DFT results

| Compound | Space group | Case | Theory | Result |
|---|---|---|---|---|
| Mg1 Pd4 Y1 | F-43m | - | hybrid DFT (HSE06) | minimum optical phonon frequency ω_min at the Γ point (imaginary modes negative) -43.49 cm-1 |
| zircon lutetium orthovanadate | - | - | DFT-PBEsol | minimum optical phonon frequency ω_min at the Γ point (imaginary modes negative) 93.15 cm-1 |
| ScAu4 | I4/m | +2.4% uniaxial strain along [110] | PET-OMat-S (machine-learned potential) | minimum optical phonon frequency ω_min at the Γ point (imaginary modes negative) 65.27 cm-1 |
| Ge1 V1 | P213 | - | HISS | minimum optical phonon frequency ω_min at the Γ point (imaginary modes negative) 117.5 cm-1 |
| Hf1 Nb1 Zn6 | P4/mmm | - | PET-OMat-S (machine-learned potential) | minimum optical phonon frequency ω_min at the Γ point (imaginary modes negative) 92.20 cm-1 |
| In1 N2 Sn1 Zr4 | P-6m2 | - | DFT-PBEsol | minimum optical phonon frequency ω_min at the Γ point (imaginary modes negative) 66.43 cm-1; phonon-limited basal-plane resistivity at 300 K 19.22 uOhm cm; phonon-limited electrical resistivity ρ_c at 300 K 63.17 uOhm cm; total EPC strength λ 0.407; 300 K electron mean free path 6.971 nm |
| rock-salt zinc oxide | - | +1% uniaxial deformation along [001], cell otherwise fixed | DFT (LDA) | minimum optical phonon frequency ω_min at the Γ point (imaginary modes negative) 209.5 cm-1 |
| 1T-hafnium disulfide | P-3m1 | +4.5% [1-100]/[11-20] shear strain | r2SCAN+D3(BJ) | minimum optical phonon frequency ω_min at the Γ point (imaginary modes negative) 148.9 cm-1; lattice thermal conductivity (κ_xx + κ_yy + κ_zz)/3 at 300 K 13.22 W m⁻¹ K⁻¹; lattice thermal conductivity perpendicular to the c axis at 300 K 18.41 W m⁻¹ K⁻¹; average κ_L at 300 K (isotopically pure) 13.32 W m⁻¹ K⁻¹ |